Computed values

RaLa2Fe2O7 (I4/mmm); r2SCAN+U; cell volume per atom: 13.7 Å³/atom
monoclinic Mg4PdPt (C2/m); DFT (r2SCAN); absorption cross section per particle volume (C_abs/V) for a small sphere immersed in water, 400 to 700 nm: 24 μm²/μm³; absorption cross section per particle volume (C_abs/V) for a small sphere immersed in water, 700 to 1350 nm: 3.6 μm²/μm³
monoclinic NaBa2ReN4 (P21/m); DFT (r2SCAN); C44: 35.4 GPa; C55: 30.5 GPa; C66: 13.5 GPa; C15: -4.3 GPa; C25: -4.7 GPa; C35: -20.1 GPa
rhombohedral CaIr6Al12 (R-3m); DFT (r2SCAN); unscreened free-carrier plasma energy ħω_p: 3.55 eV; lowest of the three principal unscreened plasma energies: 3.32 eV; lowest plasmon energy: 18.63 eV; fraction of incident sunlight absorbed by an opaque specimen: 48 %; daylight transmittance of a 10 nm film: 34 %; bandwidth of hyperbolic dispersion: 0.00 eV
hexagonal Tl3POS3 (P63); r2SCAN+rVV10 shifted to the HSE06 gap; n(0): 2.40; electronic part of the relative permittivity (ε_el): 5.75; n at 589 nm: 2.56; Δn(λ → ∞): 0.068; birefringence at 589 nm: 0.084; direct absorption onset at α = 1 μm⁻¹: 3.14 eV
orthorhombic YbNiIr (Imma); DFT (r2SCAN); Fermi-level density of states g(E_F) in the presence of SOC: 2.83 per eV per atom
triclinic Al2Ti7O15 (P-1); r2SCAN+U; C24: -17.4 GPa; C25: -0.4 GPa; C26: -0.8 GPa; C34: 15.0 GPa; C35: -0.5 GPa; C36: 0.1 GPa
monoclinic K2Cu2CrTe4 (C2/m); r2SCAN+rVV10; unsigned quadrupole coupling constant (QCC) of Cu: 13.0 MHz; frequency of the uppermost Cu NQR line: 7.50 MHz; main component V_zz of the EFG tensor at Cr: 1.26 ×10²¹ V/m²; EFG asymmetry parameter η at the Cr site: 0.30; unsigned quadrupole coupling constant (QCC) of Cr: 4.58 MHz; frequency of the uppermost Cr NQR line: 2.32 MHz